First-principles data

CuNi3Zn4 (space group I4/mmm, no. 139) ((001) biaxial strain, ε = +0.8%) was studied in PET-OMat-S (machine-learned potential), where its strain energy equals 0.488 meV atom⁻¹ and its mean in-plane normal stress in the tension-positive convention equals 0.827 GPa.